[optB88-vdW] HfSb₂ [I4/mcm, tetragonal], (101) slab, thickness t = 6.8 Å (remark: doubtful): work function φ = 4.6 eV
[r2SCAN] ScBaP₂O₈ [P3̄m1, trigonal], Se-for-P substitution, substituted fraction x = 1/6 (remark: doubtful): energy of substitution = 4.8 eV
[PBEsol] CuCoRu, thin film exposing the (101̄0) face, thickness ~9 Å, Ni replacing the outermost Cu atoms: net magnetization = 0.6 μ_B/atom
[HSE06] Ruddlesden-Popper Al₂Gd₂SrO₇, neutral O vacancy (site 1 of 3), 48-atom host supercell: theoretical width of the largest electronic gap close to EF = 4.285 eV, theoretical E_gap (HOMO-LUMO) = 0.228 eV, total spin magnetic moment of the cell = 56 μB, maximum local spin moment = 6.931 μB
[r2SCAN+SOC] CuAl3 [R-3m], Hg substituting for Al (site 1 of 4), 1 in 24 (remark: doubtful: it includes the strain energy of another functional's geometry): energy of substitution = 0.7 eV
[HSE06] Ba2ScTiO6 [Fm-3m]: heat of formation = -3.0 eV atom⁻¹
[OFR2] Sc2IrAl [P4/mmm]: atomic volume = 18 Å³ per atom
[r2SCAN] Co₁₆Ru₃FeZr₄ [P4̄3m, cubic]: density of states within about 0.4 eV of the Fermi energy = 0.975 states/eV per atom, electron spin polarization in an energy window around EF = -57.07 %, maximum local spin moment = 3.168 μB, mixing enthalpy with respect to F4̄3m ZrFeCo₄ and F4̄3m ZrRuCo₄ = -1.598 meV per atom
[PBEsol+DMFT] ZrTi3Zn8 [P3m1]: largest persistent d-electron local moment in the paramagnet = 1.015 μB, largest unscreened (instantaneous) d-shell local moment = 1.934 μB
[rVV10] MnSbTe [P3m1, trigonal], atomically thin sheet, 3 ML (remark: doubtful): work function φ = 4.9 eV
[PET-OMat-S (machine-learned potential)] GdPd2GaSi2 [Cmmm]: bulk modulus K = 112 GPa
[WC] B-type Y₂O₃, Au-for-Y substitution (site 1 of 3), 8.33% Au doping (remark: doubtful: the cells may differ in a second way, such as a distortion that only some of them made, so their differences needn't come from the stated change): theoretical width of the largest electronic gap close to EF = 1.901 eV, theoretical E_gap (HOMO-LUMO) = 1.751 eV; vs experiment: undoped Y2O3 (Ia-3): band gap 5.6 eV (approximate value)
[PBEsol] Cd₂MgSTeSe [C2/c, monoclinic]: atomic volume = 23 Å³ per atom
[r2SCAN] Zn₄CsAs₃ [P4/mmm, tetragonal], neutral As vacancy (8-fold site), vs. pure elements, 32 atoms/cell: defect formation enthalpy ΔHf = 1.9 eV
[HSE06] ordered Cd₀.₆Zn₀.₄S₀.₂Se₀.₈ [Cm, monoclinic]: theoretical width of the largest electronic gap close to EF = 1.663 eV, theoretical E_gap (HOMO-LUMO) = 1.663 eV
[PBEsol] NiCo₂Rh [I4/mmm, tetragonal], (100) slab, thickness t = 7.1 Å: surface energy σ = 2.7 J/m2
[PBEsol] Sc₄P₂SbAsO₁₆ [Immm, orthorhombic]: atomic volume = 10 Å³ per atom
[PBEsol] Pd₂Pt₄Mg₂B [I4/mmm, tetragonal], (101) slab, thickness t = 18.6 Å: density of states within about 0.2 eV of the Fermi energy = 0.537 states/eV per atom
[HSE06] Ga₂PBi [I4̄2d, tetragonal] (remark: doubtful: it includes the strain energy of another functional's geometry): heat of formation = -0.2 eV atom⁻¹
[HSE06] BiMnCsCl₆ [P312, trigonal], (112̄0) slab, thickness t = 10.2 Å: theoretical band gap = 3.9 eV
[PBEsol] NbPtAu [Cmcm], (001) surface, 6.9 Å film: density of states within about 0.2 eV of the Fermi energy = 1.227 states/eV per atom
[HISS] MoTi₄N₄ [I4/m, tetragonal], (100) slab, thickness t = 6.6 Å: density of states within about 0.2 eV of the Fermi energy = 0.310 states/eV per atom
[PBEsol] SnAu₂Mg₄ [R3̄m, rhombohedral], (0001) slab, thickness t = 7.7 Å: density of states within about 0.2 eV of the Fermi energy = 0.316 states/eV per atom
[HSE06] MgAg2SiSSe3 [Cm]: a-axis length = 8.014 Å, b = 8.118 Å, c-axis lattice parameter = 7.202 Å, calculated density = 4.563 g/cm3, average nearest-neighbor distance = 2.342 Å, conventional-cell β = 123.4 degrees
[r2SCAN] AlCu₃Ag₂ [P2/m, monoclinic]: a-axis length = 4.509 Å, b = 2.807 Å, c-axis lattice parameter = 6.690 Å, calculated density = 8.611 g/cm3, average nearest-neighbor distance = 2.570 Å, conventional-cell β = 99.28 degrees
[HISS] Cu4SnPb7 [P-43m]: mixing enthalpy with respect to Fm3̄m CuSn₂ and Fm3̄m CuPb₂ = 3.869 meV per atom
[HSEsol] Ir₂Si [Pnma, orthorhombic], (100) slab, thickness t = 10.5 Å: theoretical band gap = 0.0 eV
[SOGGA] Pt₃HfSe₈, Fe-for-Pt substitution (site 2 of 2) in a sheet, substituted fraction x = 1/9: work function φ = 5.1 eV
[PBEsol] A15 IrTi₃: density of states within about 0.4 eV of the Fermi energy = 1.306 states/eV per atom
[HSE06] Nb4AlC2P [P-6m2], (11-20) surface, 7.9 Å film: work function φ = 3.7 eV
[SevenNet-0 (machine-learned potential)] Al3GaS6 [Cm]: transverse elastic wave velocity in the polycrystal = 2.596 km/s, θD^el = 294.1 K
[PBEsol] La₃SO₃ [R3̄, rhombohedral]: theoretical band gap = 0.2 eV